Computed values

[r2SCAN] Mo3Hf/a-ZrO2 interface (remark: a learned potential made the glass): work function of the parted electrode = 3.854 eV, unrelaxed work of separation = 3.452 J/m²
[r2SCAN with HSE06 band edges] RhSi/CdTe(110) interface (remark: this method failed a lab check: a barrier's change between two contacts on one III–V crystal; this method failed a lab check: a barrier's change between two nitrides or other such compounds on Si or Ge): electron barrier = 0.15 eV, hole barrier = 1.09 eV
[a dielectric-dependent hybrid+SOC] junction between Ag0.5K0.5NbO3 and LaScO3, (001) orientation, at the in-plane lattice constant of LaScO3: hole barrier from the first layer into the second = 0.451 eV, calculated first layer's gap = 2.694 eV, calculated second layer's gap = 6.168 eV
[r2SCAN+rVV10] hexagonal Zn(10-10) on a tetragonal Mo5Si3(101) substrate: work of separation = 3.01 J/m², shortest distance across = 2.49 Å, contact potential = -0.17 eV